Simulation summary

With HSE, we obtain for InS [Pnnm] (carriers: holes, level: amset-hse06, length: 16, thickness: 5, oxide: 1, gates: 2, supply: 0.7, off: -8) a subthreshold swing of the p-type transistor of 69 mV per decade, a drain-induced barrier lowering of the p-type transistor of 50 mV/V, a mobility of holes along the channel of 75.9 cm²/(V s) and a rate at which polar phonons scatter the channel's holes of 61.4 per ps.